Eliashberg theory (on r²SCAN's linear response, with PBEsol's spin-orbit correction) predicts that ScPt2Zn [I4/mmm] (spin-orbit: if heavy) has a T<sub>c</sub> (isotropic Migdal–Eliashberg) of 0.0 K, an anisotropic Migdal–Eliashberg critical temperature T<sub>c</sub> (r²SCAN, SOC-corrected where applicable) of 0.0 K, an electron-phonon coupling parameter λ<sub>el</sub>-ph of 0.21, an Allen-Dynes logarithmic average frequency ω<sub>ln</sub> (r2SCAN, any SOC correction included) of 14.1 meV, a Sommerfeld coefficient γ (r2SCAN, SOC-corrected where applicable) of 3.23 mJ/(mol K²) and an electron–phonon coupling constant times mean square phonon energy (r2SCAN, including any spin–orbit correction) of 69 meV². hybrid DFT (HSE06) predicts that Sr<sub>5</sub>Ta<sub>4</sub>O<sub>15</sub> [P-3m1, #164] has an optical dielectric constant of 4.00, a frequency of the lowest-lying optic mode at the zone centre of -122 1/cm and a highest optical phonon frequency for q → 0 including the nonanalytic term of 913 1/cm. r²SCAN+rVV10 gives a (331) slab of NbV<sub>2</sub> [Fd-3m, #227] a γ<sub>surf</sub> of 3.11 J m⁻². r²SCAN+rVV10 gives InGeS [R-3m] a G of 23 GPa and a Young modulus of 58 GPa.